DFT results

crystal & symmetry & system & method & remark & surface energy [J/m2] \\
\hline
(100)-oriented CuSn$_4$ surface & P4/nbm, tetragonal & film thickness 6.3 Å & LDA & - & 0.45 \\
(100)-oriented rutile-type CrO$_2$ surface & - & film thickness 6.6 Å & PBEsol & - & 1.19 \\
(110)-oriented MgAg$_2$TeSe$_4$ surface & Imma, orthorhombic & film thickness 13.9 Å & BLYP & doubtful: it includes the strain energy of another functional's geometry & 0.05 \\
(11-20)-oriented ScZrSnC surface & P6$_3$mc, hexagonal & film thickness 6.7 Å & PET-OMAD-S (machine-learned potential) & - & 1.78 \\